## orthorhombic NaLiMg2B2N4 in No. 21
DFT (r2SCAN) results
relative permittivity ε_r (electronic contribution, averaged over directions): 2.960
long-wavelength refractive index n_∞ averaged over polarisation directions: 1.721

## orthorhombic CdLuNO in No. 51
r²SCAN+D4 results
remark: doubtful
relative permittivity ε_r (electronic contribution, averaged over directions): 5.588
long-wavelength refractive index n_∞ averaged over polarisation directions: 2.364

## rhombohedral Sn2SeS3 in No. 166
DFT (PBEsol) results
remark: doubtful
relative permittivity ε_r (electronic contribution, averaged over directions): 8.023
long-wavelength refractive index n_∞ averaged over polarisation directions: 2.833

## tetragonal NaAlTe2 in No. 140
DFT (PBEsol) results
remark: doubtful
relative permittivity ε_r (electronic contribution, averaged over directions): 8.034
long-wavelength refractive index n_∞ averaged over polarisation directions: 2.834